Calculated properties

Crystal  Symmetry  System  Method  Result
CeOs3B2  P6/mmm  compare: mixture  LDA  volume V calculated within the local density approximation (LDA) 13.00 Å³ per atom; energy of formation ΔEf (DFT-LDA) -0.339 eV/atom
hexagonal Pb2HgF6  P-62c  compare: mixture  LDA  volume V calculated within the local density approximation (LDA) 13.72 Å³ per atom; energy of formation ΔEf (DFT-LDA) -2.195 eV/atom
orthorhombic YBeScO4  Pnma  compare: mixture  LDA  volume V calculated within the local density approximation (LDA) 11.18 Å³ per atom; energy of formation ΔEf (DFT-LDA) -3.662 eV/atom
hexagonal Zr5Al3B  P63/mcm  compare: mixture  LDA  volume V calculated within the local density approximation (LDA) 17.91 Å³ per atom; energy of formation ΔEf (DFT-LDA) -0.484 eV/atom
cubic LiCu3O4  Pm-3n  compare: mixture  LDA  volume V calculated within the local density approximation (LDA) 9.11 Å³ per atom; energy of formation ΔEf (DFT-LDA) -1.088 eV/atom; maximum local magnetic moment (LDA) 0.00 μB
La2BiAs  R-3m  compare: mixture  LDA  volume V calculated within the local density approximation (LDA) 30.92 Å³ per atom; energy of formation ΔEf (DFT-LDA) -1.288 eV/atom
rhombohedral BePt(CN)2  R3m  compare: mixture  LDA  volume V calculated within the local density approximation (LDA) 10.06 Å³ per atom; energy of formation ΔEf (DFT-LDA) -0.114 eV/atom
cubic Sr2LuSbO6  Fm-3m  compare: structure  LDA  volume V calculated within the local density approximation (LDA) 13.46 Å³ per atom; energy of formation ΔEf (DFT-LDA) -2.989 eV/atom